First-principles data

| compound | system | functional | remark | result |
|---|---|---|---|---|
| H/Si0.5Ge0.5(100)-(2×1) (two H per dimer, one on each atom) | reaction Si-H* + MoO2Cl2 → Si-(MoO2Cl2·H)*, 1.22 nm² cell | rev-vdW-DF2//r2SCAN+rVV10 | not checked against measurements; one random arrangement of the alloy | final-state energy with products adsorbed, relative to reactants at infinite separation -0.56 eV |
| clean Ru(0001) surface | reaction C8H18O3P* + H2O → OctPO3H2 + OH* at a full inhibitor layer of octylphosphonic acid (bound by OctPO3H2 → PC8H18O3* + ½ H2; 5.7 per nm²), 1.57 nm² cell, gas at 10 Pa | transition-state theory on rev-vdW-DF2//r2SCAN+rVV10 | r2SCAN+rVV10 missed its lab check on layers' densities and losses; a higher saddle may lie on the way; other bonds change too | base-10 logarithm of the reverse rate coefficient in s⁻¹ at 250 °C 12.2; log10 of the reaction probability at 250 °C -26.8 |
| bare W(110) | reaction C11H26NSi* + H2O → C11H27NOSi + H* at a full inhibitor layer of (dimethylamino)dimethyl(octyl)silane (bound by SiMe2(nOct)(NMe2) → SiC11H26N* + CH3*; 1.3 per nm²), 1.48 nm² cell, gas at 10 Pa | transition-state theory on optB88-vdW//r2SCAN+rVV10 | r2SCAN+rVV10 missed its lab check on layers' densities and losses; crowded by its periodic images; the adsorbed and transition states count from slightly different forms of the surface; the reference surface relaxed to a lower form | Arrhenius activation energy for reaction from the adsorbed state (250 °C) 1.23 eV; log10 of the first-order rate constant for reaction of the adsorbed species, in s⁻¹, at 250 °C 0.6 |
| amorphous Si2N2O with 1.7 NH2, 3.4 OH and 3.4 NH per nm² | bis(ethylcyclopentadienyl)ruthenium adsorbed on a full inhibitor layer of (dimethylamino)trimethylsilane (bound by SiMe3(NMe2) + H* → SiC3H9* + C2H7N; 2.5 per nm²), less one molecule per cell,, 1.18 nm² cell | HSE06-D3(BJ)//r2SCAN+rVV10 | not checked against measurements; one patch of a glass that a learned potential made; the slab has a lower form | adsorption energy for molecular (undissociated) adsorption, negative if favorable -0.81 eV |
| a-Si3N4 surface bearing 4.3 NH2 groups and 4.3 NH groups per nm² | tricarbonyl(trimethylenemethane)ruthenium adsorbed on a full inhibitor layer of phenol (bound by phenol → C6H5O* + H*; 1.7 per nm²), less one molecule per cell,, 1.16 nm² cell | transition-state theory on HSE06-D3(BJ)//r2SCAN+rVV10 | not checked against measurements; one patch of a glass that a learned potential made; the slab has a lower form; with estimated vibrations | Arrhenius desorption activation energy of the intact molecule at 250 °C 0.72 eV; base-10 logarithm of the rate constant for desorption of the intact molecule in s⁻¹ at 150 °C 8.9; base-10 logarithm of the rate constant for desorption of the intact molecule in s⁻¹ at 250 °C 10.6; base-10 logarithm of the rate constant for desorption of the intact molecule in s⁻¹ at 350 °C 11.7 |
| clean Pt(111) surface | reaction [C6H7N]* + Ru(tmm)(CO)3 → [C6H7N]Ru(tmm)(CO)2* + CO (Ru(tmm)(CO)3 = tricarbonyl(trimethylenemethane)ruthenium) at a full inhibitor layer of aniline (bound by aniline → aniline*; 1.8 per nm²), 1.67 nm² cell, gas at 10 Pa | transition-state theory on r2SCAN+rVV10 | not checked against measurements; the separated products may be too high; with estimated vibrations | log10 of the pre-exponential factor for product desorption in s⁻¹ at 250 °C 15.3 |
| bare Mo(110) | reaction Al(iBu)3 → Al(iBu)2* + iBu* (Al(iBu)3 = triisobutylaluminium) at a full inhibitor layer of butanethiol (bound by BuSH → C4H9S* + ½ H2; 5.9 per nm²), less one molecule per cell,, 1.54 nm² cell, gas at 10 Pa | transition-state theory on r2SCAN+rVV10 | not checked against measurements; a surface atom is drawn up, over an unknown barrier; from a constrained structure, not a true saddle; the final products' energy is unknown; with estimated vibrations | log10(r_net / s⁻¹) per site at 150 °C, competing reactions neglected -66.4; log10(r_net / s⁻¹) per site at 250 °C, competing reactions neglected -54.4; log10(r_net / s⁻¹) per site at 350 °C, competing reactions neglected -46.2 |
| amorphous MoO3 with 4.1 OH per nm² (a model of molybdenum's native oxide) | reaction Ru(EtCp)(dmpd) → RuC14H20* (in which its Ru-C bond parts; Ru(EtCp)(dmpd) = (2,4-dimethylpentadienyl)(ethylcyclopentadienyl)ruthenium), 1.46 nm² cell, gas at 10 Pa | transition-state theory on r2SCAN+rVV10 | this method missed its lab check on sticking probabilities; a spin crossing wasn't calculated; an approximate top, which may be no true saddle; its electronic state is in doubt; one patch of a glass that a learned potential made; the path was followed in a higher electronic state; with estimated vibrations | base-10 logarithm of the reverse rate coefficient in s⁻¹ at 250 °C 4.8 |
| amorphous WO3 with an OH density of 4.1 nm⁻², as a model of native W oxide | reaction O-[C6H11]* + MoCl5 → O-MoCl4* + [C6H11]Cl at a full inhibitor layer of 3-hexyne (bound by hexyne + H* → C6H11*; 2.7 per nm²), less one molecule per cell,, 1.46 nm² cell | rev-vdW-DF2//r2SCAN+rVV10 | not checked against measurements; a higher saddle may lie on the way; from a constrained structure, not a true saddle; may be too low, as electrons probably enter the slab's coarsely sampled conduction band; one patch of a glass that a learned potential made | energy of the transition state with respect to the separated reactants 2.36 eV; activation barrier from the adsorbed state 3.06 eV |
| GaN(0001), with OH on three in four of the top Ga atoms and H2O on the rest | reaction O-H* + HfCl4 → O-HfCl3* + HCl, 1.05 nm² cell, gas at 10 Pa | transition-state theory on optB88-vdW//r2SCAN+rVV10 | r2SCAN+rVV10 missed its lab check on sticking probabilities; a lower path may exist; includes a surface proton's move; other bonds change too; the polar slab has an unscreened field; the slab has a lower form | Arrhenius activation energy for reaction from the adsorbed state (250 °C) 0.28 eV; log10 of the first-order rate constant for reaction of the adsorbed species, in s⁻¹, at 250 °C 9.7 |
| bare Cu(111) | reaction [C6H5N]H* + Al(iBu)3 → [C6H5N]Al(iBu)2* + isobutane (Al(iBu)3 = triisobutylaluminium) at a full inhibitor layer of aniline (bound by aniline → C6H6N* + ½ H2; 5.4 per nm²), less one molecule per cell,, 1.48 nm² cell, gas at 10 Pa | transition-state theory on rev-vdW-DF2//r2SCAN+rVV10 | not checked against measurements; a lower path may exist; from a constrained structure, not a true saddle; the final products' energy is unknown; with estimated vibrations | log10(r_net / s⁻¹) per site at 150 °C, competing reactions neglected -35.1; log10(r_net / s⁻¹) per site at 250 °C, competing reactions neglected -28.8; log10(r_net / s⁻¹) per site at 350 °C, competing reactions neglected -24.5 |
| amorphous HfO2 with 6.7 OH per nm² | reaction O-H* + Hf(NMe2)4 → O-Hf(NMe2)3* + HNMe2 (Hf(NMe2)4 = tetrakis(dimethylamido)hafnium) at a full inhibitor layer of 1-hexyne (bound by BuCCH + OH* → C6H9* + H2O; 5.0 per nm²), less one molecule per cell,, 1.19 nm² cell | HSE06-D3(BJ)//r2SCAN+rVV10 | not checked against measurements; a surface atom is drawn up, over an unknown barrier; an unconfirmed saddle; one patch of a glass that a learned potential made | energy of the transition state with respect to the separated reactants 0.93 eV; activation barrier from the adsorbed state 1.76 eV; ETS(inhibited) − ETS(uninhibited), each at its best site 2.98 eV |
| (OH + H)/Si(100)-(2×1) (1 OH and 1 H per dimer, all OH on the same side of the row) | reaction O-H* + Ru(dmbd)(CO)3 → O-Ru(CO)3(dmbd·H)* (Ru(dmbd)(CO)3 = tricarbonyl(2,3-dimethylbutadiene)ruthenium), 1.18 nm² cell, gas at 10 Pa | transition-state theory on r2SCAN+rVV10 | this method missed its lab check on sticking probabilities; the product can fall back, so it assumes a further step that takes 1 s; the saddle may be that of another motion | log10(r_net / s⁻¹) per site at 150 °C, competing reactions neglected -10.9; log10(r_net / s⁻¹) per site at 250 °C, competing reactions neglected -11.7; log10(r_net / s⁻¹) per site at 350 °C, competing reactions neglected -12.3; log10(r_net / s⁻¹) per site at 450 °C, competing reactions neglected -12.7 |
| O-terminated TiN(111) with 1 ML O on the sites of the next N layer and H on 1/3 of the O atoms | reaction O-H* + Mo(NtBu)2(NMe2)2 → O-Mo(NtBu)2(NMe2)* + HNMe2 (with further changes of bonds; Mo(NtBu)2(NMe2)2 = bis(tert-butylimido)bis(dimethylamido)molybdenum), 1.62 nm² cell, gas at 10 Pa | transition-state theory on rev-vdW-DF2//r2SCAN+rVV10 | this method missed its lab check on sticking probabilities; a structure isn't fully relaxed; an upper limit; no saddle was found; other bonds change too | log10(r_net / s⁻¹) per site at 150 °C, competing reactions neglected 4.2; log10(r_net / s⁻¹) per site at 250 °C, competing reactions neglected 4.1; log10(r_net / s⁻¹) per site at 350 °C, competing reactions neglected 4.1; log10(r_net / s⁻¹) per site at 450 °C, competing reactions neglected 4.0 |
| bare Co(0001) | reaction [C4H10O3P]* + Ru(tmm)(CO)3 → [C4H10O3P]Ru(tmm)(CO)2* + CO (Ru(tmm)(CO)3 = tricarbonyl(trimethylenemethane)ruthenium) at a full inhibitor layer of butylphosphonic acid (bound by BuPO3H2 → PC4H10O3* + ½ H2; 5.4 per nm²), 1.47 nm² cell, gas at 10 Pa | transition-state theory on rev-vdW-DF2//r2SCAN+rVV10 | not checked against measurements; a structure isn't fully relaxed; from a constrained structure, not a true saddle; the final products' energy is unknown; with estimated vibrations | log10(r_net / s⁻¹) per site at 150 °C, competing reactions neglected -80.7; log10(r_net / s⁻¹) per site at 250 °C, competing reactions neglected -65.5; log10(r_net / s⁻¹) per site at 350 °C, competing reactions neglected -55.2 |
| a-SiO2 (4.1 OH/nm²) | reaction O-H* + MoO2Cl2 → O-MoO2Cl* + HCl at a full inhibitor layer of (dimethylamino)dimethyl(octyl)silane (bound by SiMe2(nOct)(NMe2) + H* → SiC10H23* + C2H7N; 2.8 per nm²), less one molecule per cell,, 1.45 nm² cell, gas at 10 Pa | transition-state theory on rev-vdW-DF2//r2SCAN+rVV10 | not checked against measurements; one patch of a glass that a learned potential made; the reference layer relaxed to a lower form; the slab has a lower form; with estimated vibrations | log10(r_net / s⁻¹) per site at 250 °C, competing reactions neglected -4.9; log10(r_net / s⁻¹) per site at 400 °C, competing reactions neglected -4.1; log10(r_net / s⁻¹) per site at 550 °C, competing reactions neglected -3.6 |
| amorphous Al2O3 with 7.2 OH per nm² | reaction C8H11O3Si* + H* → C8H12O3Si at a full inhibitor layer of trimethoxy(phenyl)silane (bound by SiPh(OMe)3 + H* → SiC8H11O2* + CH4O; 1.8 per nm²), 1.11 nm² cell | transition-state theory on HSE06-D3(BJ)//r2SCAN+rVV10 | r2SCAN+rVV10 missed its lab check on layers' densities and losses; one patch of a glass that a learned potential made; the slab has a lower form | Arrhenius Ea of the forward reaction at 250 °C 0.59 eV; log10 of the forward rate constant in s⁻¹ at 250 °C 7.3; base-10 logarithm of the reverse rate coefficient in s⁻¹ at 250 °C 12.8; −kB d ln k_des/d(1/T) of the gaseous product at 250 °C 1.46 eV; log10[k_des(product) (s⁻¹)] at 250 °C 6.1 |
| Si(110)–H (1 H per top Si) versus amorphous SiO2 with 4.1 OH per square nanometre | initial uptake of tetrakis(ethylmethylamido)hafnium with no inhibitor, precursor at 10 Pa | transition-state theory on r2SCAN+rVV10 (no better than guessing on published processes) | this method missed its lab check on sticking probabilities; first steps on ideal surfaces, not a film's selectivity; one patch of a glass that a learned potential made; the slab has a lower form; this approach missed its lab check on selectivity; uptake on H-terminated Si(110) may be too high; uptake on SiO2 may be too high | log10 of the H/Si(110)-to-SiO2 uptake rate ratio at 150 °C -7.8; log10 of the H/Si(110)-to-SiO2 uptake rate ratio at 250 °C -7.6; log10 of the H/Si(110)-to-SiO2 uptake rate ratio at 350 °C -7.4 |
| clean Rh(111) surface | reaction Ru(EtCp)2 → C14H17Ru* + H* (by C-H scission; Ru(EtCp)2 = bis(ethylcyclopentadienyl)ruthenium) at a full inhibitor layer of butanethiol (bound by BuSH → C4H9S* + ½ H2; 7.0 per nm²), less one molecule per cell,, 0.99 nm² cell | r2SCAN+rVV10 | not checked against measurements; r2SCAN+rVV10's magnetism here may be an artefact; the reference layer relaxed to a lower form | final-state energy with products adsorbed, relative to reactants at infinite separation 2.58 eV |
| OH-terminated wz-CoO(0001), 5.7 bridge-bonded OH per nm², a model for cobalt's native oxide | reaction [C2H5O]* + Hf(NMe2)4 → NMe2* + [C2H5O]Hf(NMe2)3 (Hf(NMe2)4 = tetrakis(dimethylamido)hafnium) at a full inhibitor layer of ethanol (bound by EtOH + OH* → C2H5O* + H2O; 5.7 per nm²), 1.40 nm² cell, gas at 10 Pa | transition-state theory on r2SCAN+rVV10 | not checked against measurements; an unconfirmed saddle; other bonds change too; with estimated vibrations | log10(r_net / s⁻¹) per site at 150 °C, competing reactions neglected -22.7; log10(r_net / s⁻¹) per site at 250 °C, competing reactions neglected -19.4; log10(r_net / s⁻¹) per site at 350 °C, competing reactions neglected -17.1 |
| disordered RuO2 layer on Ru(0001), with 3.8 OH per nm² (a model of ruthenium's native oxide) versus amorphous SiO2 with 4.1 OH per nm² | initial uptake of bis(cyclopentadienyl)ruthenium with no inhibitor, precursor at 10 Pa | transition-state theory on optB88-vdW//r2SCAN+rVV10 (no better than guessing on published processes) | r2SCAN+rVV10 missed its lab check on sticking probabilities; first steps on ideal surfaces, not a film's selectivity; one patch of a glass that a learned potential made; the slab has a lower form; this approach missed its lab check on selectivity | lg of the uptake rate on surface-oxidised Ru relative to that on SiO2, at 150 °C 7.2; lg of the uptake rate on surface-oxidised Ru relative to that on SiO2, at 250 °C 5.0; lg of the uptake rate on surface-oxidised Ru relative to that on SiO2, at 350 °C 3.6 |
| clean c-TaN(100), distorted | MoCl5 adsorbed on a full inhibitor layer of bis(dimethylamino)dimethylsilane (bound by SiMe2(NMe2)2 → SiC4H12N* + C2H6N*; 1.3 per nm²), less one molecule per cell,, 1.54 nm² cell | optB88-vdW//r2SCAN+rVV10 | not checked against measurements; its electronic state is in doubt; the ideal slab's distortion is peculiar to this cell | adsorption energy for molecular (undissociated) adsorption, negative if favorable -7.72 eV |
| disordered RuO2 adlayer on Ru(0001) with surface OH coverage of 3.8 per nm² (model of native RuOx on Ru) | reaction Ru(EtCp)2 → C14H17Ru* + H* (by C-H scission; Ru(EtCp)2 = bis(ethylcyclopentadienyl)ruthenium) at a full inhibitor layer of acetic acid (bound by AcOH + OH* → C2H3O2* + H2O; 3.8 per nm²), 1.57 nm² cell | r2SCAN+rVV10 | not checked against measurements; one patch of a glass that a learned potential made | final-state energy with products adsorbed, relative to reactants at infinite separation -0.30 eV |